DFT results

crystal & symmetry & theory & absolute local spin moment on Ir including SOC [Bohr magnetons] \\
\hline
Rb2IrCl2F4 & C2/m & r2SCAN meta-GGA & 0.34 \\
CaIrTeO6 & P-31c & r2SCAN meta-GGA & 0.30 \\